Simulation summary

Cd3Hg2Se5 (R3m), +1% biaxial strain in the (10-10) plane; r²SCAN+D4 (remark: doubtful: the gap is so narrow that the bands may be crossed or inverted); calculated band gap: 0.1 eV
Sn7Si (tin silicide) (R3m, No. 160), -0.75% biaxial strain in the (11-20) plane; HSE06; volume: 33 Å³/atom
MgHf2C (R-3m); HSE06; formation energy: -0.6 eV/atom
Rb2PbSb2 (rubidium lead antimonide) (Ibam, No. 72); PET-OMat-S (machine-learned potential); bulk modulus: 12 GPa